According to r2SCAN, Na2MgSiSe4 (I-42m, tetragonal) has a formation energy from the elements of -1.11 eV/atom.
According to SevenNet-0 (machine-learned potential), Cu2NiSiSe4 (Fmm2, orthorhombic) has a formation energy from the elements of -0.26 eV/atom.
At the PBEsol level, ordered GeS0.6Se0.4 (R-3m, rhombohedral) shows a formation energy from the elements of -0.26 eV/atom.
According to PBEsol, InTaO4 (Cmmm) has a formation energy from the elements of -2.40 eV/atom.
According to MACE-MPA-0 (machine-learned potential), Ni2AgZn (P4/mmm) (remark: doubtful: it relaxed to a cell whose proportions differ from the given one's by over 8%) has a formation energy from the elements of 0.01 eV/atom.
According to HSE06, RuRh3 (Pmmm, orthorhombic) (remark: doubtful: it includes the strain energy of another functional's geometry) has a formation energy from the elements of 0.03 eV/atom.
At the r2SCAN level, AuSbS (Pmn21, orthorhombic) (remark: doubtful: it relaxed to a cell whose proportions differ from the given one's by over 8%) shows a formation energy from the elements of -0.14 eV/atom.
According to SCAN+rVV10, Pt6ZnGa (Cmmm, orthorhombic) has a formation energy from the elements of -0.32 eV/atom.